DFT results

formula; case; method; remark; result
amorphous Ga-Zn-O with Ga:Zn = 5:1; "Ga atom (bonded to 4 O; to 5 O without the defect; 3.94 Å from the defect) at an O vacancy with one H 2.1 Å away (charge -1; as H on metal; the missing O was bonded to 3 Ga; the metals nearest to the vacant site are Ga at 1.5 Å, Ga at 1.7 Å, Ga at 2.5 Å, Ga at 3.5 Å and Zn at 3.5 Å)"; LAK on r2SCAN geometries; "such values missed their lab check; a learned potential made the glass; metals trap two of the electrons"; ⁷¹Ga quadrupole coupling constant (C_Q) 13.6 MHz
amorphous In-Ga oxide (In:Ga = 1:5); "Ga atom (with a share of the trapped electrons; neighbours O at 1.86, 1.95 and 1.97 Å; nearest metal In at 2.62 Å; 1.04 Å from the defect) at an O vacancy (charge 0; the missing O was bonded to 2 In and 2 Ga; nearest metals Ga at 1.0 Å, Ga at 2.2 Å, In at 2.2 Å, In at 2.8 Å and Ga at 3.2 Å)"; LAK on r2SCAN geometries; "such values missed their lab check; a learned potential made the glass"; "⁷¹Ga quadrupole coupling constant (C_Q) -20.0 MHz; EFG asymmetry parameter η 0.82"
Ga2O3 with an amorphous structure; Ga atom (bonded to 5 O at 1.91 to 2.03 Å), no defects, quench #6; HSE06 on r2SCAN geometries; "such values missed their lab check; a learned potential made the glass"; ⁷¹Ga quadrupole coupling constant (C_Q) 16.4 MHz
In-Ga-Zn oxide (amorphous, 2:3:1 metal atomic ratio); "Ga atom (bonded to 4 O; 3.96 Å from the defect) at interstitial H (charge -1; as H on metal; nearest metals Zn at 1.6 Å, Ga at 1.7 Å, Ga at 3.2 Å, Ga at 3.5 Å and Zn at 3.6 Å)"; LAK on r2SCAN geometries; "such values missed their lab check; a learned potential made the glass; usually not the lowest form at this charge"; ⁷¹Ga quadrupole coupling constant (C_Q) -16.0 MHz
amorphous In-Ga-O with In:Ga = 1:2; "Ga atom (with a share of the trapped electrons; neighbours O at 1.83, 1.92 and 1.98 Å; nearest metal Ga at 2.47 Å; 1.69 Å from the defect) at an O vacancy (charge 0; the missing O was bonded to 2 Ga; nearest metals Ga at 1.6 Å, Ga at 1.7 Å, Ga at 2.6 Å, In at 3.3 Å and In at 3.5 Å)"; DFT-r2SCAN; "such values missed their lab check; a learned potential made the glass; the sign means little, as η is near 1"; "⁷¹Ga quadrupole coupling constant (C_Q) 25.9 MHz; EFG asymmetry parameter η 0.89"
In-Ga-Zn oxide (amorphous, 1:4:1 metal atomic ratio); "Ga atom (bonded to 4 O; 3.95 Å from the defect) at an O vacancy holding one H (charge +1; as H on metal; the missing O was bonded to 2 Ga and 1 Zn; nearest metals Ga at 1.7 Å, Ga at 2.2 Å, Zn at 2.7 Å, Ga at 2.9 Å and Ga at 3.5 Å)"; DFT-r2SCAN; "such values missed their lab check; a learned potential made the glass"; "⁷¹Ga quadrupole coupling constant (C_Q) 13.3 MHz; EFG asymmetry parameter η 0.74"
amorphous Ga-Zn oxide (Ga:Zn = 2:1); Ga atom (bonded to 4 O at 1.82 to 1.88 Å) (the higher in coupling of 2 such), defect-free, quenched sample 8; HSE06 on r2SCAN geometries; "such values missed their lab check; a learned potential made the glass; the sign means little, as η is near 1"; ⁷¹Ga quadrupole coupling constant (C_Q) -14.1 MHz
amorphous Ga-Zn-O with Ga:Zn = 1:5; "Ga atom (bonded to 4 O; 2.37 Å from the defect) at interstitial H (charge -1; as a hydroxyl; nearest metals Ga at 2.4 Å, Zn at 2.4 Å, Zn at 2.8 Å, Zn at 3.0 Å and Zn at 3.1 Å)"; DFT-r2SCAN; "such values missed their lab check; a learned potential made the glass; metals trap two of the electrons, and in HSE06 such forms are almost never as stable as charge +1; includes a lasting rearrangement of the glass"; "⁷¹Ga quadrupole coupling constant (C_Q) -5.6 MHz; EFG asymmetry parameter η 0.83"